When the band of the C-C stretch of CH3 bonded to C (mixed with the C-C stretch of CH2 bonded to C and Si; one mode per cell) at the reacting site after the step O-H* + O-Si(nPr)Cl2* → (O)2Si(nPr)Cl* + HCl (earlier: Si(nPr)Cl3 binds at O-H and loses Cl as HCl) on amorphous SiO2 with 4.1 OH per nm² (1.5 nm² cell) is calculated with r2SCAN+rVV10 (remark: such values missed their lab check in r2SCAN+rVV10; one small patch, and a learned potential made the glass; the product may have lower forms), the harmonic wavenumber is 1048 cm-1 and the harmonic wavenumber with D in place of H is 865 cm-1.
We ran DFT-PBEsol on the band of the symmetric C-H stretch of CH3 bonded to N (the higher in wavenumber of 2 such; one mode per cell) at the reacting site after the step N-H* + Hf(NMe2)4 → N-Hf(NMe2)3* + HNMe2 on amorphous Si3N4 with 4.3 NH2 and 4.3 NH per nm² (1.2 nm² cell) (remark: such values missed their lab check in r2SCAN+rVV10; one small patch, and a learned potential made the glass; the product may have lower forms) and found that its harmonic wavenumber is 2889 cm-1.
We ran rev-vdW-DF2 on the band of the bend of OH bonded to two Hf (the 4th highest in wavenumber of 7 such; one mode per cell) at the reacting site after the step O-HfCl3* + H2O → O-HfCl2(OH)* + HCl (earlier: HfCl4 binds at O-H and loses Cl as HCl) on a-HfO2 (6.7 OH/nm²) (slab model with a cell area of 1.2 nm²) (remark: such values missed their lab check in r2SCAN+rVV10; one small patch, and a learned potential made the glass; the product may have lower forms) and found that its harmonic wavenumber is 799 cm-1.
When the complex formed by a N dopant on an O site and a Na dopant on a Zn site in OZn (charge -1, C3v symmetry, local vibrational mode: the 2nd highest of 2, in a phonon gap) is calculated with RPBE at r2SCAN's lattice (remark: its lab check passed, but had no case like this), the harmonic wavenumber is 374 cm-1.
We ran DFT-PBEsol on the band of the symmetric C-H stretch of CH3 bonded to Si (one mode per cell) at the reacting site after the step SiMe3* → SiMe2* + Me* (earlier: SiMe3(NMe2) dissociates at its bond to NMe2) on clean Ru(0001) surface (slab model with a cell area of 1.0 nm²) (remark: such values missed their lab check in r2SCAN+rVV10; the product may have lower forms) and found that its harmonic wavenumber is 2942 cm-1.
We ran DFT-PBEsol on the band of the S-H stretch of weakly hydrogen-bonded SH bonded to Ge (the lower in wavenumber of 2 such; one mode per cell) at the reacting site after the step S-H* + Hf(NMe2)4 → S-Hf(NMe2)3* + HNMe2 on 2×1-reconstructed (100) face of germanium with each row consisting of identically oriented SH–Ge–Ge–H dimers (slab model with a cell area of 1.3 nm²) (remark: the product may have lower forms) and found that its harmonic wavenumber is 2278 cm-1.
When an O dopant on a P site in InP (charge +1, Td symmetry, local vibrational mode: the only one, 3-fold degenerate, in a phonon gap) is calculated with DFT-r2SCAN (remark: its lab check passed, but had no case like this), the harmonic wavenumber is 258 cm-1, the harmonic wavenumber (64-site cell, one k-point) is 256 cm-1 and the harmonic wavenumber (¹⁸O in place of ¹⁶O at the defect's O) is 247 cm-1.
We ran DFT-r2SCAN on B on Ga's site next to Mn on Ga's site in wurtzite GaN in P63mc (charge +1, C1 symmetry, local vibrational mode: the 6th highest of 10, mostly of atoms other than the defect's B, in a phonon gap) (remark: its lab check passed, but had no case like this) and found that its harmonic wavenumber is 505 cm-1.
We ran rev-vdW-DF2 on the band of the Si-H stretch of SiH bonded to two Si and Sn (one mode per cell) at the reacting site before the step H* + H* → H2(g) (at the two atoms of one dimer (Si-H and Sn-H)) on otherwise bare Si(001)-2×1 (slab model with a cell area of 2.4 nm²) and found that its harmonic wavenumber is 2084 cm-1.
When B on Mg's site next to Ti on Mg's site in MgO in Fm-3m (charge +1, C1 symmetry, local vibrational mode: the 2nd highest of 4) is calculated with DFT-r2SCAN (remark: its lab check passed, but had no case like this), the harmonic wavenumber is 1134 cm-1 and the harmonic wavenumber (¹⁰B in place of ¹¹B at the defect's B) is 1175 cm-1.
When the complex formed by a Si dopant on an Y site and a Si dopant on an Y site in cubic O3Y2 in Ia-3 (charge +2, C1 symmetry, local vibrational mode: the highest of 8) is calculated with RPBE at r2SCAN's lattice (remark: its lab check passed, but had no case like this), the harmonic wavenumber is 830 cm-1.
When the complex formed by a N dopant on an O site and a vacancy on the Sc sublattice in bixbyite O3Sc2 (charge +4, C1 symmetry, local vibrational mode: the 2nd highest of 5 found about its light atoms) is calculated with PBEsol at r2SCAN's lattice (remark: its lab check passed, but had no case like this), the harmonic wavenumber is 1326 cm-1.
When the band of the rock of NH2 bonded to Mo and N (mixed with the twist of NH2 bonded to Mo and N; bend of NH bonded to two Mo and N; one mode per cell) at the reacting site after the step N2H4 → NHNH2* + H* (N2H4 dissociates at a bond to H) on Mo(110) bearing 0.5 ML O at threefold hollow sites in a (2×1) arrangement (slab model with a cell area of 1.1 nm²) is calculated with rev-vdW-DF2 (remark: such values missed their lab check in r2SCAN+rVV10; the product may have lower forms), the harmonic wavenumber is 630 cm-1.
We ran r2SCAN+rVV10 on a gain peak (mostly the antisymmetric C-H stretch of CH3 bonded to N; the higher in wavenumber of 2 such) in the infrared difference spectrum (after less before, reacting groups only, field normal to the surface, 20 cm-1 line width) of the step O-H* + Hf(NMe2)4 → O-Hf(NMe2)3* + HNMe2 on Si0.5Ge0.5(100), with OH on each dimer's Si and H on its Ge, on alternate sides of the row (1.2 nm² cell) (remark: one random arrangement of the alloy; the product may have lower forms) and found that its harmonic wavenumber is 3075 cm-1.
When the band of the symmetric C-H stretch of CH3 bonded to Si (3 modes per cell) at the reacting site after the step SiMe3(NMe2) → SiMe3* + NMe2* on clean Cu(100) surface (slab model with a cell area of 1.0 nm²) is calculated with DFT-PBEsol (remark: such values missed their lab check in r2SCAN+rVV10; the product may have lower forms), the harmonic wavenumber (intensity-weighted mean) is 2910 cm-1.
We ran r2SCAN+rVV10 on the band of the symmetric C-H stretch of CH3 bonded to Ir (one mode per cell) at the reacting site after the step GaMe3 → GaMe2* + Me* on bare Ir(111) (1.0 nm² cell) (remark: such values missed their lab check in r2SCAN+rVV10; the product may have lower forms) and found that its harmonic wavenumber is 2991 cm-1, its anharmonic wavenumber (Morse estimate) is 2859 cm-1 and its harmonic wavenumber with D in place of H is 2139 cm-1.